According to optB86b-vdW, Cs2PtTe3 [C2/m] has an average volume per atom of 37.1 Å3/atom. At the r2SCAN+D3 level, NOCl2 [P-1] shows an average volume per atom of 22.1 Å3/atom. According to r2SCAN, NaTa2BS2 [R-3m] (no spin) has an average volume per atom of 15.9 Å3/atom. At the r2SCAN+rVV10 level, Li7Sn3Te3I7 [P4/mmm] shows an average volume per atom of 29.0 Å3/atom. At the r2SCAN+U level, MnFe2TcO6 [R3] shows an average volume per atom of 10.6 Å3/atom. At the HSE06 level, CsMgSF [Cmcm] shows an average volume per atom of 26.4 Å3/atom. According to r2SCAN+rVV10, RhSbSe3 [Pnma] has an average volume per atom of 22.5 Å3/atom. At the r2SCAN+U level, V7O8 [C2] shows an average volume per atom of 10.3 Å3/atom.